Simulation summary

PuSrCs2O4 in P2/m / r²SCAN / electron density-of-states effective mass: 6.2 m0 / conduction-band effective DOS at room temperature: 3.9e+20 cm⁻³ / E(next same-spin CB) − E(lowest CB): 0.04 eV / hole effective mass: 15 m0 / m_dh*: 12 m0 / N_V (300 K): 9.8e+20 cm⁻³